Simulation summary

| Compound | Symmetry | Theory | Absorption of a small sphere in water (400 to 700 nm) [μm²/μm³] | Absorption of a small sphere in water (700 to 1350 nm) [μm²/μm³] |
|---|---|---|---|---|
| Ca2NiRh4B4 (calcium nickel rhodium boride) | #69 | r2SCAN | 18 | 3.7 |
| intermetallic V5Mo4Mn | #123 | r2SCAN | 10 | 3.9 |
| MnGe | P63/mmc | r2SCAN | 17 | 6.6 |
| intermetallic Sr3LaPd4 | #123 | r2SCAN | 27 | 5.6 |
| La3U2Tc4 | C2/m | r2SCAN | 11 | 3.6 |
| SrIrAs2 | Cmcm | r2SCAN | 21 | 9.1 |
| Nb3B2 | P4/mbm | r2SCAN | 11 | 4.3 |
| intermetallic Pd4Au3In4 | #71 | r2SCAN | 23 | 3.8 |
| intermetallic ScIn2 | #62 | r2SCAN | 15 | 5.3 |
| intermetallic Cu2AuIn | #59 | r2SCAN | 22 | 1.7 |
| Pt9AgZn2 | P4/mmm | r2SCAN | 15 | 2.9 |
| intermetallic Ta2VRu | #225 | r2SCAN | 9.6 | 3.6 |
| intermetallic RuCuZn4 | #65 | r2SCAN | 21 | 6.8 |
| Sc4PS2 | Cmcm | r2SCAN | 25 | 8.5 |
| D022 VNi3 | - | r2SCAN | 6.3 | 2.1 |
| Sc2Ni4Al3 | Cmce | r2SCAN | 19 | 5.6 |
| intermetallic BaAu2Ga5 | #71 | r2SCAN | 12 | 3.8 |
| Zr3NiIr2ZnIn2 | #38 | r2SCAN | 12 | 4.6 |
| RuIr2 | I4/mmm | r2SCAN | 6.5 | 1.9 |
| intermetallic Ca12Zn6Ga | #204 | r2SCAN | 38 | 5.4 |
| intermetallic VRuRhZn | #216 | r2SCAN | 5.9 | 1.8 |
| AgAl7 | P-1 | r2SCAN | 4.4 | 1.2 |
| YSc3C2Te2 | #156 | r2SCAN | 13 | 4.6 |
| Sc2Rh5BeB2 (scandium rhodium beryllium boride) | #127 | r2SCAN | 13 | 5.5 |
| intermetallic Zr5Ir6Zn | #71 | r2SCAN | 12 | 4.6 |
| intermetallic YNiCuIn | #216 | r2SCAN | 27 | 5.6 |
| intermetallic ScHfFeRu | #216 | r2SCAN | 11 | 5.0 |
| intermetallic Sc4MgAl3 | #123 | r2SCAN | 16 | 3.2 |
| La3AuGa3Ge2 | P-62m | r2SCAN | 12 | 3.8 |
| La8Ge3AsTe4 | #166 | r2SCAN+rVV10 | 12 | 5.8 |
| intermetallic La2AgAu4Al3 | #115 | r2SCAN | 27 | 5.1 |
| Hf3Ti | Imm2 | r2SCAN | 12 | 4.2 |